Calculated properties

* GeCr<sub>2</sub>SiTe<sub>6</sub> (R3, rhombohedral): vdW-DF2 (remark: doubtful: it includes the strain energy of another functional's geometry) heat of formation -0.03 eV per atom
* SnSiS<sub>2</sub>Se<sub>2</sub> (C2, monoclinic): PET-OMat-S (machine-learned potential) heat of formation -0.44 eV per atom
* Fe<sub>4</sub>Ni (Fmmm, orthorhombic): DFT-PBEsol (remark: doubtful: it includes the strain energy of another functional's geometry) heat of formation 0.03 eV per atom
* Al3GaO6 (Cm): DFT (LDA) heat of formation -3.04 eV per atom
* Li<sub>4</sub>SrPb<sub>3</sub>N<sub>4</sub> (I-42m, tetragonal): PET-OMat-S (machine-learned potential) heat of formation -0.02 eV per atom
* GST124 (R3m, rhombohedral), two-dimensional crystal, 1 ML: PET-OMAD-S (machine-learned potential) (remark: doubtful: it includes the strain energy of another functional's geometry) heat of formation -0.08 eV per atom
* Cd<sub>2</sub>AsP<sub>3</sub> (C2, monoclinic): DFT (LDA) heat of formation -0.06 eV per atom
* PdPt<sub>3</sub>Se<sub>8</sub> (R-3, rhombohedral): DFT-PBEsol heat of formation -0.26 eV per atom
* CrB-type niobium monoboride (Cmcm, orthorhombic): DFT-PBE (remark: doubtful: it includes the strain energy of another functional's geometry) heat of formation -0.76 eV per atom
* ZrSnS4 (P2/m), sheet, 1 layer: SevenNet-0+D3(BJ) (machine-learned potential) heat of formation -1.00 eV per atom
* CsRb<sub>3</sub>Li<sub>2</sub>In<sub>2</sub>Cl<sub>12</sub> (R3m, rhombohedral): DFT-PBEsol heat of formation -1.69 eV per atom
* SnNbVS<sub>6</sub> (Cm, monoclinic), two-dimensional crystal, 1 ML: PBE+D3(BJ) heat of formation -0.73 eV per atom
* Cu5SbAsO10 (P1): MACE-MPA-0 (machine-learned potential) heat of formation -0.92 eV per atom
* Ti<sub>3</sub>Hf<sub>2</sub>C<sub>2</sub>N<sub>3</sub> (I4/mmm, tetragonal): DFT (LDA) (remark: doubtful: it includes the strain energy of another functional's geometry) heat of formation -1.79 eV per atom
* HfSeTe (P3m1): DFT (LDA) (remark: doubtful: it includes the strain energy of another functional's geometry) heat of formation -1.06 eV per atom
* NbCoPb (F-43m, cubic): DFT (LDA) (remark: doubtful: it includes the strain energy of another functional's geometry) heat of formation -0.06 eV per atom
* CsKTl<sub>2</sub>O<sub>2</sub> (P-1, triclinic): r2SCAN+rVV10 (remark: doubtful: it includes the strain energy of another functional's geometry) heat of formation -1.11 eV per atom
* La<sub>2</sub>YNbO<sub>7</sub> (Ama2, orthorhombic): DFT-r2SCAN heat of formation -3.67 eV per atom
* Bi<sub>4</sub>I<sub>3</sub>Br (Cm, monoclinic): PBE+D3+SOC (remark: doubtful: it includes the strain energy of another functional's geometry) heat of formation -0.64 eV per atom
* In<sub>3</sub>As<sub>2</sub>Sb (I-4m2, tetragonal): PW91 (remark: doubtful: it includes the strain energy of another functional's geometry) heat of formation -0.18 eV per atom
* Sn<sub>5</sub>GeS<sub>3</sub>Se<sub>3</sub>, two-dimensional crystal: DFT-PBE heat of formation -0.38 eV per atom
* Sn<sub>4</sub>S<sub>5</sub>TeSe<sub>2</sub> (Cm, monoclinic): DFT-r2SCAN heat of formation -0.42 eV per atom
* In2GaN3 (P3m1): PBE+D3(BJ) (remark: doubtful: it includes the strain energy of another functional's geometry) heat of formation -0.08 eV per atom
* PdNi<sub>6</sub>AgIn<sub>4</sub> (Pmm2, orthorhombic): DFT-PBEsol (remark: doubtful: it includes the strain energy of another functional's geometry) heat of formation -0.01 eV per atom
* YSc<sub>2</sub>In<sub>2</sub>N<sub>5</sub> (R-3m, rhombohedral): DFT-PBEsol heat of formation -1.13 eV per atom
* TaCo<sub>2</sub>Cu (P3m1, trigonal): PET-OMat-S (machine-learned potential) heat of formation 0.25 eV per atom
* Fe4B3 (C2/c): DFT-r2SCAN (remark: doubtful: it includes the strain energy of another functional's geometry) heat of formation -0.22 eV per atom
* AlGa<sub>3</sub>O<sub>6</sub> (Pm, monoclinic): MACE-MPA-0+D3(BJ) (machine-learned potential) heat of formation -2.26 eV per atom
* Mo3Te2Se4, sheet: DFT-PBEsol heat of formation -0.56 eV per atom
* YCu<sub>2</sub>Er (Fm-3m, cubic): DFT-r2SCAN heat of formation -0.35 eV per atom
* Sc<sub>3</sub>Pb (I4/mmm, tetragonal): DFT-PBEsol heat of formation -0.34 eV per atom
* zincblende SnGe: PBE+D3(BJ) heat of formation 0.04 eV per atom